Simulation summary

* Zn<sub>2</sub>GeSiN<sub>4</sub> in Pm, no. 6, neutral antisite Si on the Ge sublattice (Si<sub>Ge</sub>), 32-atom cell, from the pure elements: DFT (LDA) (remark: doubtful: it includes the strain energy of another functional's geometry) formation enthalpy -2.03 eV
* (100) KRh<sub>2</sub>P<sub>2</sub> surface in I4/mmm, no. 139, 5.8 Å film: hybrid DFT (HSE06) (remark: doubtful: it includes the strain energy of another functional's geometry) surface energy σ 1.11 J m-2
* SrCo<sub>3</sub>Ge<sub>2</sub> in P6/mmm, no. 191, Ge-site Al (Al<sub>Ge</sub>), 1 in 12: DFT (LDA) electronic density of states near the Fermi level (within about 0.4 eV) 1.098 states/eV per atom
* Ag8Al3 in C2/m: DFT (r2SCAN) electronic density of states near the Fermi level (within about 0.4 eV) 0.255 states/eV per atom